crystal & symmetry & case & functional & remark & pair association energy (negative favors association) [eV] \\
\hline
Co3Ni2ZnSi9 & C2/m & dopants close together & r2SCAN & doubtful & 0.080 \\
FeGe5N6O3 & P1 & dopants on mutually distant sites & PET-OMat-S (machine-learned potential) & - & 0.750 \\